Calculated properties

monoclinic TlSiTe₃ (C2/m, No. 12) | r2SCAN+rVV10 | average Tl-site bond length (6 nearest neighbors): 3.096 Å